With TM, we obtain for CrN5Nb3Zr (space group R3m) a DOS within ~0.2 eV of EF of 0.425 states/eV per atom, a degree of spin polarisation around EF of -2.63 % and a largest atomic spin magnetic moment of 2.479 μ_B.